First-principles data

With PBEsol ΔSCF on r2SCAN+rVV10 geometries, we obtain for a surface Si atom (bonded to 4 Ni and Si, and to Si of the adsorbate; 0.1 Å above the adsorbate-free surface's top heavy atom) beside reacted Si2Cl6 (split into Cl4Si2 (on Ni and Si) and 2 × Cl (on Si)) on bare (010) surface of NiSi (space group Pnma, b < a and b < c) (coverage 0.89 per nm²) (remark: its lab check passed, but had no case like this; the thin slab distorts; the surface is metastable, as it has a lower form; other products may be lower) a Si 2p3/2 BE (vs. E_F, one-point calibration to experiment) of 99.21 eV and a Si 2p3/2 core-level shift with respect to the substrate line of -0.55 eV.
Calculations on one CO molecule in BPSG (Si₂₈B₆P₄O₇₅ model, Si:B:P = 14:3:2) (at one cell's lowest site, centred 3.05 Å from the nearest atom of the undisturbed glass, closest contact C to B 2.91 Å) with PBE0-D3(BJ) on r2SCAN+rVV10 geometries (remark: not checked against measurements; the glass is a bond-switching model) yield an E_sol (vs. free gas, < 0 if bound) of -0.27 eV.
Calculations on ScCp3 adsorbed on bare Cu(111) (coverage 1.14 per nm², intact) with rev-vdW-DF2 (remark: partly dissociated, with a bond stretched by over 18%) yield a shortest C(adsorbate)-Cu(surface) bond length of 2.29 angstrom.
With r2SCAN-D4//ωB97X-D3(BJ), we obtain for the gas-phase reaction Hf(CH3)2Cp2 + Si(OH)(NH2)3 → Hf(OSi(NH2)3)(CH3)2Cp + CpH (second reactant: a molecular model of a silanol on nitride; surface modeled: silicon nitride) (remark: not checked against measurements) an enthalpy of reaction at 298 K of -10.9 kJ mol⁻¹.
With harmonic transition-state theory on RPBE//rev-vdW-DF2, we obtain for the reaction Ti(cyclo[CCHCHCHCHCH])(C6H6)* → Ti(C6H6)* + cyclo[CCHCHCHCHCH]* on Si-terminated C54-TiSi2(111) (remark: the saddle has no imaginary mode on a rigid slab) a log10 k_fwd (s⁻¹) at 200 °C of 10.7, a log10 k_fwd (s⁻¹) at 300 °C of 11.0, a log10 k_fwd (s⁻¹) at 400 °C of 11.2 and a log10 of the reverse rate constant in s⁻¹ at 300 °C, per site at unit coverages of 0.8.
With ωB97X-D3(BJ), we obtain for gaseous Rh(acac)(C4H6) (name: (acetylacetonato)(butadiene)rhodium) a charge on the Rh atom from Hirshfeld population analysis (HPA) of 0.34 e, a total Hirshfeld charge of the acac fragment of -0.27 e and a Hirshfeld charge on the butadiene ligand of -0.07 e.
With r2SCAN+rVV10, we obtain for the band of the rock of CH3 bonded to N (mixed with the rock of CH3 bonded to C; the lower in wavenumber of 2 such; 4 modes per cell) at the reacting site before the step O-H* + O-Hf(NEtMe)3* → (O)2Hf(NEtMe)2* + HNEtMe (earlier: Hf(NEtMe)4 binds at O-H and loses NEtMe as HNEtMe) on amorphous SiO₂ with 4.1 OH/nm² (1.5 nm² cell) (remark: not checked against measurements; one small patch, and a learned potential made the glass) an integrated IR absorption intensity per cell, polarised along the surface normal of 1.4 km/mol.
With transition-state theory on r2SCAN+rVV10 with PBEsol's prefactor, we obtain for a single Ru adatom on the Ru_0.75Bi_0.25 surface alloy on Ru(0001) (alloyed in the top layer only) (remark: not checked against measurements; the program warned about an electronic state; the slab's magnetism may be an artefact; the clean slab's structure differs between functionals; the added element's arrangement is assumed; the prefactor is assumed, and may be tenfold off) a site-exchange rate per path with a top-layer atom, 25 °C of 32 s⁻¹, a site-exchange rate per path with a top-layer atom, 100 °C of 5200 s⁻¹, a site-exchange rate per path with a top-layer atom, 250 °C of 1.8e+06 s⁻¹ and a site-exchange rate per path with a top-layer atom, 400 °C of 4.5e+07 s⁻¹.
Calculations on the gas-phase dissociative ionization e⁻ + Hf(NMe2)(OH)3 → Hf(OH)3 + NMe2⁺ + 2 e⁻ with r2SCAN-D4//ωB97X-D3(BJ) (remark: not checked against measurements; a ground state's spin is unsure; the ion is taken intact, though it has a lower isomer) yield a thermochemical reaction threshold ΔE(0 K) of 12.34 eV.
With LAK on r2SCAN geometries, we obtain for an In atom (bonded to 5 O and 1 H; to 6 O without the defect; 2.20 Å from the defect) at an O vacancy holding two H (charge +2; as one H on metal and a hydroxyl; the missing O was bonded to 1 In and 2 Ga; nearest metals Ga at 1.7 Å, In at 2.2 Å, Ga at 2.5 Å, Zn at 3.0 Å and Ga at 3.5 Å) in amorphous InGaZnO₄ with a low mass density of 5.53 g cm⁻³ (remark: such values missed their lab check, which had only other elements; a learned potential made the glass) an indium-115 quadrupolar coupling C_Q of -216 MHz.
With r2SCAN, we obtain for antipolar orthorhombic (Pbca) HfO2 with uncompensated vacancies on 6.25% of the O sites (stress-free, Hf32O60 cell) (remark: not checked against measurements) an energy relative to the polar orthorhombic Pca2_1 phase of -15.8 meV per formula unit.
Calculations on Σ3 (112)[11̄0] symmetric tilt grain boundary of CsCl-structured RuAl with substitutional Ta on Ru sites (1.15 solute atoms per nm²) with PBEsol + Landauer transport (remark: the same calculation in r2SCAN missed its lab check on pure metals' clean boundaries; may not be converged) yield an added area-specific resistance vs. the undoped boundary of 0.221 fΩ m², a Sharvin-corrected specific resistance of 0.843 fΩ m², a mean electron reflection probability of 53.5 % and a Landauer conductance per unit area of 0.6347 ×10¹⁵ S/m².
With BEEF-vdW + harmonic transition-state theory on rescaled rev-vdW-DF2 geometries and vibrations, we obtain for S penetration into Rh(111) (1.8 S atoms/nm², from its most stable site up to 2.15 Å deep to that 2.15 to 4.3 Å deep) (remark: not checked against measurements; a host atom moved far off its site; rough, as the saddle is mainly a motion of other atoms; the saddle leads to a state with a displaced host atom) a log₁₀ rate constant (s⁻¹) at 200 °C of -14.2, a log₁₀ rate constant (s⁻¹) at 300 °C of -9.5 and a log₁₀ rate constant (s⁻¹) at 400 °C of -6.1.
Calculations on an O atom (bonded to C and Al, and to 2 Mo of the surface) of intact adsorbed AlMe2(OiPr) on bare Mo(110) (coverage 0.89 per nm²) with RPBE ΔSCF on r2SCAN+rVV10 geometries (remark: its lab check passed, but had no case like this; at best metastable, as a reacted form is lower) yield an O 1s BE (vs. E_F, one-point calibration to experiment) of 532.06 eV.
With HSE06 + transition-state theory with r2SCAN prefactors, we obtain for an O vacancy holding two H in amorphous In-Ga oxide (In:Ga = 1:1) (mean over sites) (remark: a learned potential made the glass; not checked against measurements) a common logarithm of the lowest-barrier rate per second for one of two metal-bound H moving to form a hydroxyl, the other H staying on metal, q = 0, 100 °C of -3.6, a common logarithm of the lowest-barrier rate per second for one of two metal-bound H moving to form a hydroxyl, the other H staying on metal, q = 0, 250 °C of 1.2 and a common logarithm of the lowest-barrier rate per second for one of two metal-bound H moving to form a hydroxyl, the other H staying on metal, q = 0, 400 °C of 3.9.
Calculations on 3C-SiC (space group F-43m) doped with 3.0×10²¹ cm⁻³ Ge occupying 6.25% of the Si sites (periodic array of neutral dopants, at the undoped r2SCAN lattice, no spin-orbit coupling) with r2SCAN (remark: the same calculation in HSE06 missed its lab check) yield a theoretical Δ(E_C − E_V) on doping for the host-like band edges of 0.025 eV.
Calculations on tetragonal (P42/nmc) ZrO2 with Te on 6.25% of the cation sites (stress-free, one quasi-random Zr30Te2O64 cell) with r2SCAN+rVV10 (remark: this method missed its lab check) yield an energy relative to the polar orthorhombic Pca2_1 phase of 47.5 meV per formula unit.
Calculations on the tantalum vacancy on the (112̄0)-oriented surface of C40-structured TaSi₂ terminated by both Si and Ta atoms (ideal cut, lowest-energy termination) with PBEsol + transition-state theory with r2SCAN vibrations (remark: the same calculation in r2SCAN missed its lab check on pure metals' adatoms; a lower path may exist; a lower form of the defect may exist; this ideal face wouldn't be stable in equilibrium) yield a log10 of the defect diffusion coefficient along [001] in cm²/s at 300 °C of -35.9.
With r2SCAN+rVV10 + SOC, we obtain for B on Se's site in free-standing monolayer 1T-PtSe2 (remark: such values missed their lab check) a (+1/0) thermodynamic transition level above the valence band edge of -0.15 eV, a (+1/0) thermodynamic transition level below the conduction band edge of 1.54 eV, a (+1/0) charge transition level relative to the vacuum level of -5.90 eV, a (0/-1) thermodynamic transition level above the valence band edge of 0.66 eV, a (0/-1) thermodynamic transition level below the conduction band edge of 0.73 eV and a (0/-1) charge transition level relative to the vacuum level of -5.09 eV.
With r2SCAN+rVV10, we obtain for Sr single atom on freestanding graphene with a one-hexagon pore whose 6 edge atoms are singly passivated by H (where it lands, in a periodic sheet of 72 atoms) a work function of the face carrying the atom of 3.11 eV.
Calculations on gaseous Mg(SH) (name: (sulfanyl)magnesium) with ωB97M-V//ωB97X-D3(BJ) (remark: not checked against measurements) yield an ionisation energy (vertical) of 7.21 eV, an adiabatic ionization energy (AIE) of 7.19 eV, a VEA of 1.34 eV, an adiabatic electron affinity of 1.47 eV and an anion vertical detachment energy of 1.51 eV.
Calculations on dissociative electron attachment to gas-phase FeOCl₂ yielding FeOCl⁻ + Cl with PBE0-D3(BJ)//ωB97X-D3(BJ) (remark: not checked against measurements) yield a thermochemical reaction threshold ΔE(0 K) of -0.21 eV.
With HSE06, we obtain for oxygen interstitial defect in a-Ga-Zn-O, Ga/Zn = 1/1 (at a site where it rests at charge 0 as a peroxide ion, with O bonded to Ga at 1.94 Å, Zn at 2.05 Å, Zn at 2.06 Å, and O bonded to Zn at 1.95 Å, Zn at 2.33 Å, Zn at 2.41 Å) (remark: a learned potential made the glass; not checked against measurements, and a related check on crystals missed; a single hole may be bound too weakly; one site in one model) a (0/-1) thermodynamic transition level below the conduction band edge of 1.06 eV, a (-1/-2) thermodynamic transition level below the conduction band edge of 1.55 eV, a (0/-1) thermodynamic transition level above the valence band edge of 1.50 eV and a (-1/-2) thermodynamic transition level above the valence band edge of 1.00 eV.
With r2SCAN + T-matrix and Boltzmann transport, we obtain for Al on Zn's site in wurtzite ZnO (P63mc) (charge +1, no free-carrier scattering, 1e20 defects/cm³) (remark: this method missed its lab check on dopants that give free carriers; the defect's scattering is probably a little low; the longest shear waves are probably too slow) an average defect scattering rate of 0.5 THz phonons from the force-constant difference alone of 0.021 ns⁻¹ and an average defect scattering rate of 1 THz phonons from the force-constant difference alone of 0.26 ns⁻¹.
Calculations on initially clean m-HfO₂(1̄11) after O → 2 F exchange at 3.1 O sites per nm² (1.31 nm² cell) with r2SCAN+rVV10 yield a vacuum potential energy step change from the unmodified surface, relative to the deep-slab potential of 0.54 eV.
With DD-RSH-CAM, we obtain for a Tiᵢ center in Al₃N₄Y (Cm) (an ordered alloy) (remark: this charge state isn't settled) a shortest Ti–N bond length, q = +4 of 1.88 angstrom, a shortest Ti–N bond length, q = +3 of 1.91 angstrom, a shortest Ti–N bond length, q = +1 of 2.13 angstrom and a shortest Ti–N bond length, q = -3 of 2.10 angstrom.
Calculations on TiO₂ in the rutile structure with Ga on 2 of the Ti sites and 1 O site left vacant in 8 formula units (lowest arrangement found, (110) film clamped to the lattice of RuO2, space group P1, the ideal rutile cell's axes a ≤ b) with PBEsol on r2SCAN+rVV10 geometries (remark: not checked against measurements; for one orientation of the dopants) yield an average Born effective charge of O along the a axis of -2.72 e, a site-averaged b-axis Born effective charge of oxygen of -2.81 e and a mean oxygen Born dynamical charge along c of -3.13 e.
With PBEsol, we obtain for CdLi₂Pb (F4̄3m) (r2SCAN structure) (remark: the lattice has imaginary phonons at 295 K in one or more functionals) an areal ballistic conductance for transport normal to the (001) plane of 0.224 ×10¹⁵ S/m², an areal ballistic conductance for transport normal to the (110) plane of 0.213 ×10¹⁵ S/m² and an areal ballistic conductance for transport normal to the (111) plane of 0.213 ×10¹⁵ S/m².
With r2SCAN+rVV10 on rescaled rev-vdW-DF2 geometries, we obtain for the Ti₅Si₃(0001) slab with one Cl atom substituted at the Ti site 5.1 Å below its Si/Ti-terminated surface (Cl relaxes off the site) (remark: the same calculation in rev-vdW-DF2 missed its lab check on pure metals; the slab may have a lower magnetic state; not fully relaxed) an energy to replace one titanium atom with chlorine, referred to gaseous HCl less half a molecule of H₂ and to solid titanium of 2.06 eV.
With HSE06 on r2SCAN geometries, we obtain for an ordered alloy with Ga on 1 of 4 Al sites in AlN (P63mc) (wurtzite structure, neutral Al3GaN4 cell of symmetry P3m1, Ga fills whole (0001) planes, in shear on (10-10) along [-12-10], other stresses relaxed) (remark: not checked against measurements; earlier instabilities weren't tested) an ideal shear strength τ_max (estimated at the strain where the r2SCAN stress peaks) of 19.9 GPa.
With PBE0-D3(BJ)//ωB97X-D3(BJ), we obtain for the gas-phase electron–SiH₂FI collision process yielding the SiH₂F⁺ fragment ion, a neutral I atom and 2 free electrons (remark: not checked against measurements) a thermochemical reaction threshold ΔE(0 K) of 11.46 eV.
Calculations on the gas-phase dissociation InCl2(dmae)⁻ → InCl(dmae)⁻ + Cl (dmae: 2-dimethylaminoethoxo) with ωB97M-V//ωB97X-D3(BJ) (remark: not checked against measurements) yield a dissociation energy D_0 of 2.90 eV.